* R-3m PdCoO2 (0001) contact on P213 RuSi (100): r2SCAN+rVV10 with HSE06 band edges (remark: this method failed a lab check: a barrier's change between two metals on one substrate) Schottky barrier height for electrons 0.42 eV, Schottky barrier height for holes 0.28 eV
* HfZn2–α-Ga2O3 (0001) interface: r2SCAN with HSE06 band edges (remark: this method failed its lab check) Schottky barrier height for electrons 0.17 eV, Schottky barrier height for holes 4.45 eV